{"formula": "Sc2TaNbO8", "sg": "Immm", "xc": "DFT (PBEsol)", "formation energy from the elements [eV/atom]": -3.19}